DFT results

compound & system & theory & ZPE correction to E_a (from the adsorbed state) [eV] & ΔZPE of the transition state relative to the separated reactants [eV] & ZPE contribution to the adsorption energy of the unreacted adsorbed state [eV] & difference in zero-point vibrational energy between the separated products and the separated reactants [eV] \\
\hline
α-cristobalite SiO2(101) with 4.9 F per nm² & ligand transfer F* + BI3 → I* + BFI2, which hands I to a top Si atom (originally bonded to 3 O and 1 F), 1.63 nm² cell & r²SCAN+rVV10 & -0.02 & -0.02 & 0.01 & 0.00 \\